First-principles data

Formula	Case	Method	Remark	Bare-substrate work function [eV]
unmodified copper (100)	ordered monolayer of the thiol C2H6S (R-SH → RS* + ½ H2, R = ethyl), packing density 4.51 molecules/nm², 2 per supercell	r2SCAN+rVV10 on rev-vdW-DF2 geometries	not checked against measurements	4.65